## hexagonal MgN2Re (No. 194), (10-10) surface plane
r2SCAN results
work function: 3.83 eV

## orthorhombic C4ReSc3 (No. 71), (001) surface plane
r2SCAN results
work function: 2.60 eV

## Ti3Ta2Re4Pd (P4/mmm), (001) surface
r2SCAN results
work function: 3.96 eV

## monoclinic O4PtZn2 (No. 8), (010) surface plane
r²SCAN+rVV10 results
work function: 6.18 eV

## trigonal O6Pa2Pr (No. 164), (01-11) surface plane
r2SCAN results
work function: 2.92 eV

## rhombohedral LaN2Zr (No. 166), (10-17) surface plane
r2SCAN results
work function: 2.04 eV

## cubic AlCuLi2 (No. 216), (110) surface plane
r2SCAN results
work function: 3.80 eV

## cubic CuRuY2 (No. 225), (331) surface plane
r2SCAN results
work function: 3.14 eV

## Pd7GaAs2 (I4/mmm), (116) surface
r2SCAN results
work function: 4.82 eV

## Sc2Fe3Al (P63/mmc), (11-22) surface
r2SCAN results
work function: 3.73 eV

## orthorhombic B4Mn3Zn (No. 47), (013) surface plane
PBEsol results
work function: 5.00 eV

## orthorhombic GeLaMg (No. 63), (010) surface plane
r2SCAN results
work function: 2.45 eV

## tetragonal Au2Cr3Ir2 (No. 139), (001) surface plane
r2SCAN results
work function: 4.39 eV

## rhombohedral Mo2ScTc2Ti2 (No. 166), (21-37) surface plane
r2SCAN results
work function: 3.68 eV

## monoclinic Cu3La (No. 11), (001) surface plane
r²SCAN+rVV10 results
work function: 3.37 eV

## tetragonal Hf2Ir2Y (No. 139), (101) surface plane
r2SCAN results
work function: 3.08 eV